Formula  Symmetry  Case  Functional  Theoretical minimum vertical band gap [eV]
SnCdO2  P4mm, No. 99  using the MgSnO2 cell parameters  r²SCAN+rVV10  1.236
AlGa2ScIn2N6  Cm, No. 8  uniaxial ε_[001] = +1%, ε⊥ = 0  PBEsol  1.384
AlScN2  P3m1, No. 156  ε_[11-20] = +3.6%, uniaxial  LDA  3.099
TeO3  R-3c, No. 167  applied [0001]–[11-20] shear of +3.38%  HSE06+D3(BJ)  2.754